* CdF2 (111) surface, reaction Cd* + 2 F* + HI(g) → Cd vacancy + CdFI(g) + HF(g) at a top Cd atom (originally bonded to 7 F), in-plane supercell area: 1.50 nm2: HSE06-D3(BJ)//r2SCAN+rVV10 (remark: r2SCAN+rVV10 missed its lab check on which materials etch) total reaction energy per atom removed 2.81 eV
* BaF2 bulk phase (Fm-3m), etch reaction BaF2(s) + 2 H2(g) → BaH2(g) + 2 HF(g): ωB97M-V//r2SCAN+rVV10 (remark: only r2SCAN+rVV10 has a lab check's verdict) total reaction energy per atom removed 8.80 eV
* CoO bulk phase (Fm-3m), etch reaction CoO(s) + 2 HCl(g) + 2 CO(g) → CoCl2(CO)2(g) + H2O(g): HSE06-D3(BJ)//r2SCAN+rVV10 (remark: only r2SCAN+rVV10 has a lab check's verdict; another spin state is close in energy) total reaction energy per atom removed -0.61 eV
* NiF2 (110) surface, reaction Ni* + 2 F* + 2 HNMe2(g) → Ni vacancy + Ni(NMe2)2(g) + 2 HF(g) at a top Ni atom (originally bonded to 5 F), in-plane supercell area: 1.20 nm2: r2SCAN+rVV10 (remark: this method missed its lab check on which materials etch; its electronic state is in doubt) total reaction energy per atom removed 6.20 eV